DFT results

BiAg$_2$CaSb (#129) by r²SCAN+rVV10 => interband contribution to ε$_2$ at 0.5 eV 7.0, interband contribution to ε$_2$ at 0.75 eV 23, interband contribution to ε$_2$ at 1 eV 14, interband contribution to ε$_2$ at 1.25 eV 7.8, interband contribution to ε$_2$ at 1.5 eV 7.3, interband contribution to ε$_2$ at 2 eV 17
Al$_4$Sc$_5$Y (#123) by r2SCAN => K$_0$ 69 GPa
SnNi$_5$P (#123) by r2SCAN => ΔH$_f$ -0.35 eV/atom
IrLi$_3$H$_6$ (#62) by r²SCAN + SOC => valence-band spin splitting 0.00 meV, linear-in-k valence-band spin-splitting parameter 0.00 eV Å, conduction-band spin splitting 0.00 meV, CB spin-splitting coefficient α 0.00 eV Å
Ta$_2$Hg$_2$O$_7$ (#227) by r2SCAN => ΔH$_f$ -2.15 eV/atom
Cu$_2$CaF$_{11}$ (#140) by r2SCAN => computed smallest direct gap 0.96 eV
AlZn$_3$Ir$_2$Ca$_2$ (#8) by r2SCAN => computed E$_{gap}$ with SO coupling 0.00 eV
La6IrSn2 (P-62m), 193Ir Mössbauer spectrum by r2SCAN => Ir Mössbauer isomer shift with respect to iridium metal 2.28 mm/s
NH4MoO3(IO3) (Pna21) by r²SCAN+U => energy above hull (E$_{hull}$) 155 meV atom⁻¹, D$_{calc}$ 3.80 g/cc, formation energy per atom including spin-orbit coupling -0.971 eV/atom
BaNiIrZn (R3m) by r2SCAN => stiffness coefficient c$_{11}$ 182 GPa, stiffness coefficient c$_{12}$ 86.8 GPa, stiffness coefficient c$_{13}$ 26.9 GPa, stiffness coefficient c$_{33}$ 113 GPa, stiffness coefficient c$_{44}$ 7.5 GPa, stiffness coefficient c$_{14}$ 6.8 GPa
Ra5HO4 (C2/m) by r2SCAN => Fermi-level DOS projected onto Ra 6d orbitals (per eV per Ra atom) 0.49, Fermi-level DOS projected onto O 2p orbitals (per eV per O atom) 0.013, Fermi-level DOS projected onto H 1s orbitals (per eV per H atom) 0.003
Sn$_2$Mg$_2$Sc (#63) by r2SCAN => hyperbolic bandwidth 0.00 eV, average interband ε₂ between 800 and 2500 nm 48
ZnAu$_4$Sc$_3$ (#123) by r2SCAN => interband contribution to ε$_2$ at 0.5 eV 87, interband contribution to ε$_2$ at 0.75 eV 35, interband contribution to ε$_2$ at 1 eV 21, interband contribution to ε$_2$ at 1.25 eV 15, interband contribution to ε$_2$ at 1.5 eV 12, interband contribution to ε$_2$ at 2 eV 14
FeMo3S4 (P-1) by r2SCAN => average Bader volume per Fe atom 12.0 Å3, average Bader volume per Mo atom 13.2 Å3, average Bader volume per S atom 21.1 Å3
ScSe3 (Cmcm) by r²SCAN+rVV10 => computed band gap E$_g$ 0.00 eV
Sn$_4$CaBa (#216) by r2SCAN => color coordinate L* 86, colour parameter a* 2, b* value 11, CIELAB chroma 11
CrBaF$_5$ (#19) by HSE06 => computed smallest direct gap 5.84 eV
CdScNpO6 (P-31c) by r2SCAN => average Bader volume per Cd atom 15.0 Å3, average Bader volume per Sc atom 8.5 Å3, average Bader volume per Np atom 13.3 Å3, average Bader volume per O atom 14.1 Å3
Sn$_7$Mn$_5$ (#107) by r2SCAN => N(E$_F$) 0.50 per eV per atom
Pm$_2$Cl$_3$ (#12) by r²SCAN+rVV10 shifted to the HSE06 gap => static index of refraction (electronic only) 2.77, electronic part of the relative permittivity (ε$_{el}$) 7.70, refractive index at 589 nm 2.05, birefringence Δn at long wavelengths 0.182, Δn(589 nm) 0.726, E$_{onset}$ (direct absorption, α = 1/μm) 1.17 eV
Ga$_2$Mn$_4$CN (#164) by r2SCAN => elastic shear modulus 90.7 GPa, Young's modulus of elasticity 218 GPa, Poisson's coefficient ν 0.20, D$_{calc}$ 6.80 g/cc, bulk modulus −V(∂P/∂V) 122 GPa, universal anisotropy index (5G_V/G$_R$ + K$_V$/K$_R$ − 6) 0.05
ReRbF$_6$ (#166) by r2SCAN => first-neighbor distance r(Re–F) 1.89 Å, first-neighbor distance r(Rb–F) 2.95 Å
Rb$_5$(HF$_2$)F$_4$·2H$_2$O (#56) by r2SCAN => computed band gap E$_g$ 6.33 eV
Cu5RuBr12 (C2/m) by r²SCAN+U+rVV10 => first-neighbor distance r(Cu–Br) 2.45 Å, first-neighbor distance r(Ru–Br) 2.50 Å